Calculated properties

According to r2SCAN+rVV10, a surface O atom (bonded to H and Si, and to Al of the adsorbate; level with the adsorbate-free surface's top heavy atom) beside intact adsorbed AlMe on α-cristobalite SiO2(101) with 4.9 single silanols per nm² (coverage 0.61 per nm²) has an interatomic distance between bonded O and H atoms of 0.97 Å, an interatomic distance between bonded O and Si atoms of 1.66 Å and a distance from surface O to the bonded Al atom of the adsorbate of 2.23 Å.